Calculated properties

LaCu2(0001)/gallium phosphide (110) by r2SCAN+rVV10 with HSE06 band edges (remark: this method failed a lab check: a barrier's change between two metals on one substrate) => Schottky barrier height for electrons 1.21 eV, Schottky barrier height for holes 1.00 eV